{"formula": "SnSi2O6", "sg": "C222", "case": "33% unlike-species pairs, P2 ordering", "xc": "r2SCAN", "atomic volume [A^3/atom]": 15.9}
{"formula": "AlTaN2O", "sg": "P4mm", "case": "at 10 GPa", "xc": "MACE-MPA-0 (machine-learned potential)", "remark": "doubtful: it relaxed to a cell whose proportions differ from the given one's by over 8%", "atomic volume [A^3/atom]": 12.5}
{"formula": "TiIr2Ga", "sg": "Fm-3m", "xc": "LDA", "atomic volume [A^3/atom]": 14.0}
{"formula": "Zn2HgO3", "sg": "C2/m", "xc": "r2SCAN", "atomic volume [A^3/atom]": 11.6}
{"formula": "SnTiPtSe6", "sg": "P312", "xc": "r2SCAN+D3(BJ)", "atomic volume [A^3/atom]": 24.0}
{"formula": "antiperovskite Fe3CuN", "xc": "PET-OMat-S (machine-learned potential)", "atomic volume [A^3/atom]": 10.9}
{"formula": "MgAl2P2", "sg": "P63/mmc", "xc": "PBEsol+D3", "atomic volume [A^3/atom]": 19.0}
{"formula": "Ga5Al2P3Sb4", "sg": "R3m", "case": "+2% isotropic strain within the (0001) plane", "xc": "r2SCAN", "atomic volume [A^3/atom]": 25.9}